First-principles data

compound, space group, method, result
GaBP2, P-4m2, DFT (PBEsol), elastic stiffness constant C33 228.1 GPa; elastic stiffness constant C44 100.7 GPa
ordered Na0.5Li0.5Cl, P4/mmm, WC, "elastic stiffness constant C33 59.49 GPa; elastic stiffness constant C44 15.08 GPa; Poisson's ratio (Hill) 0.246; speed of sound (longitudinal, polycrystalline) 4.991 km s⁻¹; shear sound speed (polycrystalline) 2.896 km s⁻¹; Debye characteristic temperature from elastic data 353.8 K"
WS3, P6/mmm, DFT (PBEsol), "elastic stiffness constant C33 216.7 GPa; elastic stiffness constant C44 18.22 GPa; Poisson's ratio (Hill) 0.275; speed of sound (longitudinal, polycrystalline) 5.604 km s⁻¹; shear sound speed (polycrystalline) 3.124 km s⁻¹; Debye characteristic temperature from elastic data 344.1 K"
LaYAl2O6, P4/mmm, DFT (PBE), elastic stiffness constant C33 344.2 GPa; elastic stiffness constant C44 146.3 GPa